With PBEsol ΔSCF on r2SCAN+rVV10 geometries, we obtain for a surface As atom (bonded to 3 In, and to Zn of the adsorbate; 0.3 Å below the adsorbate-free surface's top heavy atom) beside the adsorbed product of the step ZnEt2 → ZnEt* + Et* on clean InAs(110) slab (coverage 0.64 × 10¹⁴ cm⁻²) (remark: its lab check passed, but had no case like this; its calibration, in a metal, may not carry over; the product may have lower forms) a core-level As 3d5/2 binding energy (from the vacuum level of the adsorbate-free surface, calibrated to one measured line) of 45.57 eV.
With HSE06 ΔSCF on r2SCAN+rVV10 geometries, we obtain for a surface As atom (bonded to 3 Ga, and to Ti of the adsorbate; 0.2 Å below the adsorbate-free surface's top heavy atom) beside the adsorbed product of the step Ti(NMe2)4 → Ti(NMe2)3* + NMe2* on clean GaAs(110) slab (coverage 0.74 × 10¹⁴ cm⁻²) (remark: its lab check passed, but had no case like this; its calibration, in a metal, may not carry over; the product may have lower forms) a core-level As 3d5/2 binding energy (from the vacuum level of the adsorbate-free surface, calibrated to one measured line) of 45.79 eV.